Calculated properties

We ran DFT-r2SCAN on full-Heusler MnRh2Ge and found that its bulk modulus K is 208 GPa. We ran DFT-r2SCAN on tetragonal ZnHgMg2S4 (I-42m) and found that its max. principal κL (300 K, BTE, r2SCAN) is 4.36 W/m·K. We ran Boltzmann equation in r²SCAN+rVV10, with Mg's mass set to 65.4 on tetragonal MnMgTe2 (P-4m2) (temperature: 300, mass of: Mg, mass: 65.4) (remark: without scattering by spins) and found that its directionally averaged κL at 300 K from the r2SCAN phonon BTE with one element's mass altered is 8.96 W/m·K, its lattice thermal conductivity along the most conductive direction at 300 K (BTE, r2SCAN, atomic mass of one element changed) is 9.23 W/m·K, its smallest principal component of the lattice thermal conductivity tensor at 300 K from the Boltzmann transport equation with r²SCAN and a modified mass for one element is 8.83 W/m·K, its ratio of maximum to minimum directional lattice thermal conductivity at 300 K from the Boltzmann transport equation with r2SCAN and an altered atomic mass for one element is 1.05, its isotopically pure average lattice thermal conductivity at 300 K (r2SCAN, BTE, one element's mass changed) is 9.20 W/m·K and its lattice thermal conductivity along the a axis at 300 K from the Boltzmann transport equation in r2SCAN with the atomic mass of one element changed is 8.83 W/m·K. When tetragonal In2CuLiTe4 (I-4) is calculated with r²SCAN+rVV10, the bulk modulus K is 38 GPa. When hexagonal WTaS4 (P-6m2) is calculated with optB86b-vdW, the average volume per atom is 18.5 Å3/atom. When Pr2AgSi3 (Imm2) is calculated with DFT-r2SCAN, the average volume per atom is 21.7 Å3/atom. When the monoclinic IrMg3La(0 0 1) surface (P21/m) is calculated with DFT-r2SCAN, the work function φ is 3.59 eV. We ran r²SCAN, of the electrons alone, at long wavelengths on orthorhombic BaSbTe3 (P212121) and found that its birefringence Δn is 1.380 and its index of refraction (n) is 4.270. When TiW4 (C2/m) is calculated with r²SCAN, with independent particles, the k (film, λ = 193 nm) is 3.38, the n (film, λ = 193 nm) is 1.31 and the thickness giving an optical density (OD) of 3 at a wavelength of 193 nm is 32 nm. We ran DFT-r2SCAN on tetragonal InPd2Zr2 (P4/mbm) and found that its average volume per atom is 19.3 Å3/atom. When hexagonal Sn2Hf6As (P-62m) is calculated with DFT-r2SCAN, the ΔEf is -0.59 eV/atom. When W5Si3-type V5Si3 is calculated with DFT-r2SCAN, the density is 5.48 g/cc, the energy relative to the most stable decomposition products is -74 meV per atom, the cohesive energy (E_coh) is 5.29 eV/atom and the electronic density of states at the Fermi level N(EF) is 0.58 per eV per atom. Experimentally, it has a density of 5.321 g/cm³ (X-ray). We ran DFT-r2SCAN on C14 Laves phase Na2Ba (P63/mmc) and found that its ρ(300 K) is 37.5 μΩ cm. When trigonal MnAs2O6 (P-31m) is calculated with r²SCAN+U (remark: without scattering by spins), the lattice thermal conductivity along the a axis at 300 K from the Boltzmann transport equation with r2SCAN+U is 18.25 W/m·K, the b-axis κL at 300 K from the phonon BTE with r2SCAN+U is 18.25 W/m·K, the κph ∥ c (300 K, BTE, r2SCAN with Hubbard U) is 6.62 W/m·K, the largest eigenvalue of κ_lat (r2SCAN+U, phonon BTE, T = 300 K) is 18.25 W/m·K and the directionally averaged isotopically pure lattice thermal conductivity κ_lat at 300 K from the Boltzmann transport equation with r²SCAN+U is 14.39 W/m·K. When monoclinic CuLa3O6 (P2/m) is calculated with r²SCAN+U, the density is 6.43 g/cc and the energy relative to the most stable decomposition products is 8 meV per atom. When monoclinic Sn3SrS4 (Pm) is calculated with DFT-r2SCAN, the computed band gap Eg is 0.99 eV. We ran r²SCAN+U on TiLuO3 perovskite and found that its maximum local magnetic moment is 0.68 μ_B, its magnetisation μ0M is 0.21 T and its ferromagnetic stabilization energy relative to the lowest competing magnetic order is 4 meV per magnetic atom. We ran DFT-r2SCAN on the (114) surface of D023 HfAl3 (I4/mmm) and found that its work function φ is 4.33 eV. We ran Meep, on r²SCAN on tetragonal In3Rh4Mn (P4/mmm) and found that its dense-line contrast of the mask is 98.8 % and its reticle-induced offset in best focus between two pitches is 6.0 nm. We ran DFT-r2SCAN on monoclinic Sr2GeO4 (P21/c) and found that its computed Kane energy at the minimum direct band gap is 0.85 eV. We ran r²SCAN+rVV10 on HgInAsSe (R3m) and found that its density is 6.83 g/cc, its energy relative to the most stable decomposition products is 24 meV per atom, its cohesive energy (E_coh) is 2.61 eV/atom and its electronic density of states at the Fermi level N(EF) is 0.00 per eV per atom. We ran DFT-r2SCAN on Cu3In3SiSe8 (P-4) and found that its BTE-calculated LTC along the a axis at 300 K using r2SCAN is 4.09 W/m·K, its b-axis lattice thermal conductivity at 300 K from the Boltzmann transport equation with r2SCAN is 4.09 W/m·K, its κL along c at 300 K (r2SCAN-BTE) is 4.31 W/m·K, its κ-weighted median phonon MFP (r2SCAN, BTE, 300 K) is 160.9 nm, its average lattice thermal conductivity κL at 300 K without isotope scattering (Boltzmann transport equation, r2SCAN) is 4.18 W/m·K and its four-phonon scattering fraction for heat-carrying modes at 300 K from the Boltzmann transport equation with r2SCAN is 12.3 %. We ran r²SCAN+rVV10 on tetragonal Pd2Sr3 (I4/mmm) and found that its bulk modulus K is 30 GPa. When CdSnTeO6 (P312) is calculated with HSEsol, the average volume per atom is 12.6 Å3/atom. We ran DFT-HSE06 on orthorhombic Zn2GeO4 (Pnma) and found that its ΔEf is -1.64 eV/atom. We ran DFT-r2SCAN on the (111) surface of Sm3Au3Bi4 (I-43d) (remark: may be polar) and found that its surface energy per unit area is 0.86 J/m². We ran the bands' velocities (r²SCAN, with PBEsol's spin-orbit correction) on hexagonal Pb3Zr5O (P63/mcm) and found that its unscreened plasma frequency (r2SCAN, spin-orbit corrected where applicable) is 2.71 eV. When Nd2Ni2Cd (P4/mbm) is calculated with DFT-r2SCAN, the spin polarization of the current (negative for minority spin) is 0.00 %, the smallest principal plasma frequency is 3.22 eV, the maximum directional plasma frequency ωp,max is 3.82 eV, the bulk resistivity times mean free path, ρ0λ is 17.5 10⁻¹⁶ Ω m², the ρλ figure of merit along the optimum axis is 13.4 10⁻¹⁶ Ω m² and the ρ0λ along the worst transport axis is 20.6 10⁻¹⁶ Ω m². When HoMn2Si2 (I4/mmm) is calculated with r²SCAN, with independent particles, the k (film, λ = 193 nm) is 1.92 and the n (film, λ = 193 nm) is 2.13. When ZnNiO2 (R-3m) is calculated with r²SCAN+U, the magnetic moment is 0.00 μB/atom. We ran r²SCAN+U on triclinic FeNa4O4 (P-1) and found that its bulk modulus K is 58 GPa. We ran the Boltzmann equation for a metal (on r²SCAN's electron-phonon coupling, with PBEsol's spin-orbit correction) on tetragonal Ta5Sb4 (I4/m) and found that its r2SCAN electron mean free path at 300 K, including any spin-orbit correction is 5.4 nm, its electron-phonon resistivity ρe-ph at T = 300 K is 62.83 μΩ cm, its r2SCAN resistivity of a square wire of width 8 nm at 300 K, including any spin-orbit correction is 73.3 μΩ cm, its Drude momentum relaxation time of electrons at 300 K in r2SCAN, with any spin-orbit coupling correction included is 13.2 fs, its maximum-to-minimum directional resistivity ratio from r2SCAN with any spin-orbit coupling correction is 1.57 and its electrical resistivity due to phonon scattering at 300 K in the direction of highest conductivity (r²SCAN plus any spin-orbit coupling correction) is 47.65 μΩ cm.